First-principles data

Calculations on Sc on Hf's site next to interstitial Li in monoclinic HfO2 [P21/c] (charge 0, atom: O with 2 Hf at 2.05 to 2.12 Å, 1 Li at 2.09 Å and 1 Sc at 2.12 Å, 2.1 Å from the defect) with r²SCAN yield a ground-state partial charge on oxygen from Bader analysis of -1.33 e and a change in O Bader charge relative to the perfect crystal of -0.04 e.